## triclinic Sc4VFe3O12 in P-1
GAM results
remark: doubtful: it includes the strain energy of another functional's geometry
energy of mixing from ScVO3 and ScFeO3 in the Pnma structure: -10.44 meV/atom